Computed values

## TiTe2, freestanding sheet, +1.2% biaxial strain in its plane
DFT-LDA results
calculated energy gap: 0.00 eV

## AlB3N4 [Imm2]
PBE+D3(BJ) results
remark: doubtful
electron effective mass m*: 0.95 m₀

## CdZnSnO4 [Pmc21, No. 26], at 8 GPa
PW91 results
electron effective mass m*: 0.15 m₀

## Pb2NI [R-3m, No. 166]
DFT-LDA results
elastic stiffness c13: 46.08 GPa
elastic stiffness c33: 104.7 GPa
elastic stiffness c44: 34.03 GPa
VRH Poisson's ratio: 0.349
polycrystalline longitudinal sound velocity: 3.038 km s⁻¹
transverse sound velocity v_t of the polycrystalline aggregate: 1.462 km s⁻¹

## NaLaZr2O6 [I-42m, No. 121], +2% biaxial strain in the (001) plane
PBE0@PBE results
calculated direct gap E_g,dir: 6.248 eV

## Nb5Ge3 [I4/mcm, No. 140]
DFT (PBEsol) results
density: 8.692 g/cc
⟨d_NN⟩: 2.644 Å
unit-cell parameter a: 10.12 Å
c: 5.097 Å
mean first-shell distance ⟨R⟩ for the Nb site: 2.863 Å
observed: density 8.55 g/cm³ (W5Si3 type, X-ray density), a = 10.14, c = 5.15 Å (W5Si3 type)

## NiCoO2 [R-3m, No. 166]
DFT (PBE) results
volume: 9.7 A^3/atom

## YBCO (YBa2Cu3O7), +1% biaxial strain in the (001) plane, other dimensions held
DFT (PBEsol) results
electronic density of states near the Fermi level (within about 0.4 eV): 0.333 states/eV per atom
energy relative to the unstrained structure: 2.971 meV per atom
⟨σ_∥⟩ (tension positive): 3.554 GPa

## CsW3Cl9 [P-3, No. 147], +1.6% biaxial strain in the (0001) plane
r2SCAN meta-GGA results
out-of-plane strain normal to (0001): -1.053 %

## Cs2HgGeBr6 [P4/mmm, No. 123], -3% biaxial strain in the (001) plane, other dimensions held
DFT (PBEsol) results
electronic density of states near the Fermi level (within about 0.4 eV): 0.072 states/eV per atom
energy relative to the unstrained structure: 14.86 meV per atom
⟨σ_∥⟩ (tension positive): -2.567 GPa

## Cd3SSeTe [P3m1]
PET-MAD-S 1.6 (machine-learned potential) results
min. optical phonon freq. at Γ (imag. as negative): 29.98 cm⁻¹

## Ge3C [P63mc, No. 186]
PET-OMat-S (machine-learned potential) results
min. optical phonon freq. at Γ (imag. as negative): 55.76 cm⁻¹